First-principles data

* single Nb-for-Si substitution in the terminating Si plane of PtSi(011), indexed with b < a < c: BEEF-vdW on rescaled rev-vdW-DF2 geometries (remark: the same calculation in rev-vdW-DF2 missed its lab check on pure metals; magnetic, but relaxed without spin) Nb_Si defect formation energy with chemical potentials from solid Nb and solid Si 2.08 eV, segregation energy E_seg with respect to the same type of site at a depth of 5.1 Å (negative if this site is favoured) 0.21 eV
* Ti-site Re in amorphous TiSi, unweighted average over sites: PBEsol on r2SCAN geometries (remark: not checked against measurements; a learned potential made the glass) substitution energy relative to bulk Re and bulk Ti 0.96 eV
* Hf-substituted Mo(111) (one host atom replaced in the top layer): rev-vdW-DF2 (remark: this method missed its lab check on pure metals) Hf_Mo defect formation energy with chemical potentials from solid Hf and solid Mo -0.85 eV, segregation energy E_seg with respect to the same type of site at a depth of 5.2 Å (negative if this site is favoured) -0.69 eV
* Nb in place of one Rh atom 5.2 Å below the Rh(110) surface: BEEF-vdW on rescaled rev-vdW-DF2 geometries (remark: the same calculation in rev-vdW-DF2 missed its lab check on pure metals) Nb_Rh defect formation energy with chemical potentials from solid Nb and solid Rh -1.90 eV
* W-site Sb in amorphous Ru46W28N26, unweighted average over sites: PBEsol on r2SCAN geometries (remark: not checked against measurements; a learned potential made the glass; only 2 sites gave a value) substitution energy relative to bulk Sb and bulk W 2.19 eV
* Rh substituting for one Si atom at a depth of 1.9 Å in Si-terminated TaSi2(10-12): rev-vdW-DF2 (remark: this method missed its lab check on pure metals) Rh_Si defect formation energy with chemical potentials from solid Rh and solid Si 0.71 eV, segregation energy E_seg with respect to the same type of site at a depth of 4.2 Å (negative if this site is favoured) -0.43 eV
* Ir in place of one Ti atom 1.3 Å below the Si-terminated C49-TiSi2(021) surface, axes a < c < b: r2SCAN+rVV10 on rescaled rev-vdW-DF2 geometries (remark: the same calculation in rev-vdW-DF2 missed its lab check on pure metals; the real surface would probably be partly covered by its own adatoms) Ir_Ti defect formation energy with chemical potentials from solid Ir and solid Ti 1.37 eV, segregation energy E_seg with respect to the same type of site at a depth of 4.5 Å (negative if this site is favoured) -0.96 eV
* Zr-site Hf in amorphous Ru50Zr50, unweighted average over sites: r2SCAN (remark: not checked against measurements; a learned potential made the glass; only 1 site gave a value) substitution energy relative to bulk Hf and bulk Zr -0.04 eV
* S substituted for one N atom 2.4 Å below the N-terminated ε-TaN(10-11) surface: RPBE on rescaled rev-vdW-DF2 geometries (remark: the same calculation in rev-vdW-DF2 missed its lab check on pure metals) substitution energy (S taken from gaseous H2S minus H2, N returned to gaseous NH3 minus 3/2 H2) 2.58 eV, segregation energy E_seg with respect to the same type of site at a depth of 4.8 Å (negative if this site is favoured) -0.12 eV
* Mg substituting for one Sc atom at a depth of 4.8 Å in Sc-terminated ScSi(010), unit-cell axes c < a < b: rev-vdW-DF2 (remark: this method missed its lab check on pure metals; run without spin, though it may be magnetic) Mg_Sc defect formation energy with chemical potentials from solid Mg and solid Sc 1.74 eV
* Mg in place of one Si atom in the top plane of the Mo/Si-terminated tetragonal MoSi2(110) surface: rev-vdW-DF2 (remark: this method missed its lab check on pure metals) Mg_Si defect formation energy with chemical potentials from solid Mg and solid Si 0.10 eV, segregation energy E_seg with respect to the same type of site at a depth of 4.5 Å (negative if this site is favoured) -1.35 eV
* substitutional H at the Si site 5.1 Å below the Si/Ti-terminated Ti5Si3(0001) surface, H at the side of the vacancy, vacancy formation included: RPBE on rescaled rev-vdW-DF2 geometries (remark: the same calculation in rev-vdW-DF2 missed its lab check on pure metals) E_subst(H_Si) relative to ½ H2(g) and Si(s) 3.00 eV
* NbSi2(10-12) slab with one Pd atom substituted at the Nb site 4.1 Å below its Si-terminated surface: BEEF-vdW on rescaled rev-vdW-DF2 geometries (remark: the same calculation in rev-vdW-DF2 missed its lab check on pure metals) Pd_Nb defect formation energy with chemical potentials from solid Pd and solid Nb 1.84 eV
* Zr in place of one Al atom in the top plane of the Al/Ru-terminated RuAl(110) surface: r2SCAN+rVV10 on rescaled rev-vdW-DF2 geometries (remark: the same calculation in rev-vdW-DF2 missed its lab check on pure metals; the slab may have a lower magnetic state) Zr_Al defect formation energy with chemical potentials from solid Zr and solid Al -0.48 eV, segregation energy E_seg with respect to the same type of site at a depth of 4.2 Å (negative if this site is favoured) -0.49 eV
* Si-terminated MnP-type RhSi(011) with Nb substituted for one Rh atom 0.8 Å below the surface, indexed with b < a < c: BEEF-vdW on rescaled rev-vdW-DF2 geometries (remark: the same calculation in rev-vdW-DF2 missed its lab check on pure metals) Nb_Rh defect formation energy with chemical potentials from solid Nb and solid Rh 2.05 eV, segregation energy E_seg with respect to the same type of site at a depth of 3.3 Å (negative if this site is favoured) 0.40 eV
* substitutional Ni at the Si site 5.0 Å below the Si/Ti-terminated TiSi(210) surface, axes b < c < a: BEEF-vdW on rescaled rev-vdW-DF2 geometries (remark: the same calculation in rev-vdW-DF2 missed its lab check on pure metals) formation energy of substitutional Ni with respect to elemental solid Si and ferromagnetic bulk Ni 0.91 eV
* W at one N site 2.1 Å deep in the TiN(100) slab, W does not stay on-site when relaxed: RPBE on rescaled rev-vdW-DF2 geometries (remark: the same calculation in rev-vdW-DF2 missed its lab check on pure metals; run without spin, though it may be magnetic; metastable, as a structure with a displaced host atom lies over 1 eV lower) substitution energy E_sub, W on N site, μ_W = μ(bulk W), μ_N = μ(NH3, gas) − 3/2 μ(H2) 10.46 eV, segregation energy E_seg with respect to the same type of site at a depth of 4.3 Å (negative if this site is favoured) 0.39 eV
* Hf_Si defect 5.0 Å beneath the Ni/Si-terminated (010) surface of NiSi, indexed with b < a < c: BEEF-vdW on rescaled rev-vdW-DF2 geometries (remark: the same calculation in rev-vdW-DF2 missed its lab check on pure metals) Hf_Si defect formation energy with chemical potentials from solid Hf and solid Si 0.78 eV
* Zr-site P in amorphous Zr41Si11N48, unweighted average over sites: r2SCAN (remark: not checked against measurements; a learned potential made the glass) substitution energy relative to bulk P and bulk Zr 3.61 eV
* Ta-site Zr in amorphous Ta75Si25, unweighted average over sites: PBEsol on r2SCAN geometries (remark: not checked against measurements; a learned potential made the glass) substitution energy relative to bulk Zr and bulk Ta 0.32 eV
* Rh-doped Pt(111) (one substitutional dopant, site 2.3 Å below the surface): BEEF-vdW on rescaled rev-vdW-DF2 geometries (remark: the same calculation in rev-vdW-DF2 missed its lab check on pure metals) Rh_Pt defect formation energy with chemical potentials from solid Rh and solid Pt -0.04 eV, segregation energy E_seg with respect to the same type of site at a depth of 4.6 Å (negative if this site is favoured) 0.00 eV
* Rh-doped Ru(10-10) (one substitutional dopant, site 4.6 Å below the surface): BEEF-vdW on rescaled rev-vdW-DF2 geometries (remark: the same calculation in rev-vdW-DF2 missed its lab check on pure metals) Rh_Ru defect formation energy with chemical potentials from solid Rh and solid Ru -0.04 eV
* Bi on Ni's site in amorphous Ni55W45, mean over sites: RPBE on r2SCAN geometries (remark: not checked against measurements; a learned potential made the glass) substitution energy relative to bulk Bi and bulk Ni 2.59 eV
* Mo-site Ge in amorphous Mo2C, unweighted average over sites: RPBE on r2SCAN geometries (remark: not checked against measurements; a learned potential made the glass) substitution energy relative to bulk Ge and bulk Mo 0.49 eV
* Sc in place of one Co atom 4.1 Å below the Al/Co-terminated CoAl(110) surface: r2SCAN+rVV10 on rescaled rev-vdW-DF2 geometries (remark: the same calculation in rev-vdW-DF2 missed its lab check on pure metals; the slab may have a lower magnetic state) Sc_Co defect formation energy (μ_Sc from solid Sc, μ_Co from ferromagnetic bulk Co) 2.43 eV
* Be on Ti's site in amorphous TiN, mean over sites: PBEsol on r2SCAN geometries (remark: not checked against measurements; a learned potential made the glass) substitution energy relative to bulk Be and bulk Ti 1.91 eV
* substitutional Ge at the Co site 1.9 Å below the Co/Si-terminated CoSi2(110) surface: r2SCAN+rVV10 on rescaled rev-vdW-DF2 geometries (remark: the same calculation in rev-vdW-DF2 missed its lab check on pure metals; metastable, as a structure with a displaced host atom lies lower) Ge_Co defect formation energy (μ_Ge from solid Ge, μ_Co from ferromagnetic bulk Co) 2.21 eV, segregation energy E_seg with respect to the same type of site at a depth of 3.8 Å (negative if this site is favoured) -0.16 eV
* Ta-site Sn in amorphous TaB2, unweighted average over sites: r2SCAN (remark: not checked against measurements; a learned potential made the glass) substitution energy relative to bulk Sn and bulk Ta 4.67 eV
* one tantalum atom replacing a host atom 3.4 Å beneath the (100) face of ferromagnetic nickel: RPBE on rescaled rev-vdW-DF2 geometries (remark: the same calculation in rev-vdW-DF2 missed its lab check on pure metals) Ta_Ni defect formation energy (μ_Ta from solid Ta, μ_Ni from ferromagnetic bulk Ni) -0.90 eV, segregation energy E_seg with respect to the same type of site at a depth of 5.2 Å (negative if this site is favoured) 0.02 eV
* Zr-doped Cu(100) (one substitutional dopant, site 3.6 Å below the surface): RPBE on rescaled rev-vdW-DF2 geometries (remark: the same calculation in rev-vdW-DF2 missed its lab check on pure metals) Zr_Cu defect formation energy with chemical potentials from solid Zr and solid Cu 0.38 eV, segregation energy E_seg with respect to the same type of site at a depth of 5.4 Å (negative if this site is favoured) 0.09 eV
* Pd on W's site in amorphous WSi2, mean over sites: PBEsol on r2SCAN geometries (remark: not checked against measurements; a learned potential made the glass) substitution energy relative to bulk Pd and bulk W -0.08 eV
* Ta-site P in amorphous Ta50N32O18, unweighted average over sites: RPBE on r2SCAN geometries (remark: not checked against measurements; a learned potential made the glass) substitution energy relative to bulk P and bulk Ta 0.84 eV